Calculated properties

MnCo5 (P4/mmm) by r²SCAN + spin-orbit coupling => magnetic anisotropy constant K -0.88 MJ/m³, magnetocrystalline energy -0.062 meV per magnetic atom, spin-only magnetisation 2.20 T
intermetallic VFe₅Pt₆ (Cmmm, No. 65) by DFT (r2SCAN) => V 3d orbital occupancy per atom 3.8, E_F-referenced center of mass of the occupied V 3d partial DOS -2.34 eV, Fe 3d orbital occupancy per atom 6.5, E_F-referenced center of mass of the occupied Fe 3d partial DOS -3.36 eV, Pt 5d orbital occupancy per atom 9.0, E_F-referenced center of mass of the occupied Pt 5d partial DOS -3.98 eV
MgFeCrO₄ (magnesium iron chromium oxide) (P4₁22, No. 91) by r²SCAN+U => effective density of states for holes at T = 300 K 1.1e+20 cm⁻³, separation of the two highest valence bands in the VBM spin channel 0.00 eV, separation of the valence-band edges of the two spin channels 0.55 eV
UH₄I₅ (I4, No. 79) by r²SCAN+rVV10 => magnitude of the U spin magnetic moment with spin-orbit coupling 1.28 μB
La₃Ru₂Cu₂Ge₄ (lanthanum ruthenium copper germanide) (Immm, No. 71) by DFT (r2SCAN) => D(E_F) 0.45 per eV per atom
BaAg2GeTe3S (P1) by hybrid DFT (HSE06) => computed E_gap 0.63 eV
SrCd2Br6·8H2O (P21212) by r²SCAN+rVV10 => NN O–H separation 0.97 Å, NN H–Br separation 2.35 Å, NN Sr–O separation 2.55 Å, NN Cd–Br separation 2.73 Å
intermetallic La₃AgIn₃ (C2/m, No. 12) by DFT (r2SCAN) => NN Ag–In separation 2.81 Å, nearest-neighbour spacing d(In–In) 2.91 Å, NN La–In separation 3.33 Å, NN La–Ag separation 3.34 Å
delafossite-type CuTaN₂ by r²SCAN shifted to the HSE06 gap => refractive index n (λ → ∞) 3.33, electronic part of the relative permittivity (ε_el) 11.1, RI at 589 nm 4.20, Δn(λ → ∞) 0.254, optical birefringence at 589 nm 0.641, photon energy at which the direct absorption coefficient reaches 1 μm⁻¹ 1.75 eV
intermetallic V₃Cr₂Rh (P4/mmm, No. 123) by DFT (r2SCAN) => average imaginary part of the interband relative permittivity (800–2500 nm) 42
Rb3YF7 (Cm) by DFT (r2SCAN) => spontaneous magnetization 0.053 T
Y6TeO12 (R-3) by DFT (r2SCAN) => elastic stiffness C15 3.1 GPa